We ran PET-OMat-S (machine-learned potential) on BaCaMg in I4mm (+2% biaxial strain in the (110) plane, other dimensions held) and found that its strain energy is 3.571 meV/atom and its mean biaxial stress (tension positive) is 0.674 GPa.

When InGaSb2 in P-4m2 (+5.4% shear strain between [110] and [001]) is calculated with PET-MAD-S 1.6 (machine-learned potential), the strain energy is 9.007 meV/atom and the shear stress is 1.660 GPa.